formula	symmetry	system	method	remark	result	experiment
Sr2Ag4In3Al intermetallic	P-4m2	neutral Ag(i) defect, 30-atom supercell, elemental reference states	r²SCAN+SOC	doubtful: it includes the strain energy of another functional's geometry	defect formation energy 1.05 eV	-
MnIr5 intermetallic	-	(010)-cut slab, ≈11-Å-thick layer	HSE06	-	computed bandgap energy 0.00 eV	-
Al3N2As	I-4m2	Se(As) defect, -0.75% biaxial strain in the (001) plane (indexed on the ordered cell), 20% Se doping	LDA	-	electronic density of states near the Fermi level (within about 0.4 eV) 0.115 states/eV per atom	-
Rb2PdI6	I4/m	(101) surface, 12.7 Å film	r2SCAN	-	ionization potential (IP) 5.76 eV	-
In4P3As	P3m1	(11-20) surface, 8.4 Å film	r2SCAN	-	electron affinity 3.81 eV	-
chromium indium aluminum carbide (Cr4InAlC2)	P-6m2	(11-20) surface plane, thickness t = 5.7 Å	HSE06	-	net magnetic moment μ 1.15 μB/atom	-
Sr2CaLaIr intermetallic	P4/mmm	Mn(Ir) defect, on 1 of 6 sublattice sites	PBEsol	-	electronic density of states near the Fermi level (within about 0.4 eV) 0.840 states/eV per atom; spin polarization near E_F -5.25 %; M_tot per cell 2.623 μB; highest spin magnetic moment among all atomic sites 3.092 μB	-
V2O3	R-3	-	PBEsol	-	unit-cell parameter a 4.767 Å; lattice parameter c 14.76 Å; density 5.139 g/cm^3; average nearest-neighbor distance ⟨d_NN⟩ 1.958 Å; separation of the closest pair of atoms 1.951 Å	V2O3 (corundum, R-3c): density = 4.87 g/cm³ (given as specific gravity)
BaMgAg2In2 intermetallic	C2/m	-	SOGGA	-	electronic density of states near the Fermi level (within about 0.4 eV) 0.518 states/eV per atom	-
MgLaCuZn	F-43m	-	PET-MAD-S 1.6 (machine-learned potential)	-	formation energy -0.26 eV/atom	-
Ga4Te2SeS	-	neutral V(Ga) defect (site 6 of 8) in a sheet, 32-atom supercell, elemental reference states	HSE06	doubtful: it includes the strain energy of another functional's geometry	defect formation energy 2.34 eV	-
cobalt selenide (Co5Se8)	F-43m	-	r²SCAN+rVV10	-	computed bandgap energy 0.00 eV	-
TaAu4 intermetallic	C2/m	neutral H(i) defect, 30-atom cell, Au-rich growth conditions	r²SCAN+SOC	doubtful: it includes the strain energy of another functional's geometry	defect formation energy 0.90 eV	-
Cs2PbSbH(010) surface	P21/m	thickness t = 11.6 Å	PBEsol	-	surface energy 0.32 J/m2	-
indium gallium aluminum antimonide (InGa4AlSb6)	P2	neutral V(Sb) defect (next to 1 Al, 2 Ga and 1 In), 24-atom supercell, elemental reference states	GAM	doubtful: it includes the strain energy of another functional's geometry	defect formation energy 1.62 eV	-
cubic Laves phase NbCr2	-	Hf(Cr) defect, 25% Hf doping	r2SCAN	-	unit-cell parameter a 7.195 Å; average distance from the dopant site to its 6 nearest neighbors 2.592 Å; atomic volume change ΔΩ/Ω_0 12.43 %	-